La3CeO4Cl4 (space group Pmm2) | r2SCAN+U | density of states effective mass for electrons 1.1 m_e | conduction band effective density of states N_c at 300 K 2.8e+19 per cm³ | ΔE to next CB (same spin) 0.18 eV | spin splitting between the conduction band edges 0.23 eV | hole effective mass m_h* 40 m_e | m_dh* 11 m_e